When TiNpSr₂O₆ (C2/m, #12) is calculated with r²SCAN+U, the formation energy is -3.40 eV per atom.